First-principles data

With LAK on r2SCAN geometries, we obtain for an In atom (neighbours O at 2.08, 2.12, 2.16, 2.16 and 2.22 Å; nearest metal Ga at 2.89 Å; 4.59 Å from the defect) at an O vacancy (charge +1; the missing O was bonded to 1 In and 2 Zn; nearest metals Zn at 2.0 Å, In at 2.2 Å, Zn at 2.9 Å, Ga at 3.1 Å and Ga at 3.3 Å) in amorphous InGaZnO4 of low density (5.24 g/cm³) (remark: a learned potential made the glass; it may ionize in a larger cell; this form is never the stable one in HSE06) a site-projected s spin magnetisation (PAW sphere) of 0.016 electrons, a p component of the local spin magnetization in the PAW sphere of 0.004 electrons and an atomic d spin population ρd within the PAW radius of 0.000 electrons.